r²SCAN gives the S vacancy adjacent to the S vacancy in zinc-blende ZnS (space group F-43m, cubic) (net charge -2 e) (remark: such values missed their lab check, which had only other elements) an initial-state Zn 2p binding-energy shift from the perfect crystal (one atom 1.0 Å from the defect's centre) of -0.70 eV, an initial-state Zn 2p binding-energy shift from the perfect crystal (mean over 2 atoms 2.2 Å from the defect's centre) of -0.67 eV, an initial-state Zn 2p binding-energy shift from the perfect crystal (mean over 2 atoms 2.7 Å from the defect's centre) of -0.64 eV, an initial-state S 2p binding-energy shift from the perfect crystal (one atom 3.0 Å from the defect's centre, the lower in value of 2 sorts there) of -0.74 eV, an initial-state S 2p binding-energy shift from the perfect crystal (one atom 3.0 Å from the defect's centre, the higher in value of 2 sorts there) of -0.60 eV and an initial-state S 2p binding-energy shift from the perfect crystal (one atom 3.2 Å from the defect's centre) of -1.01 eV.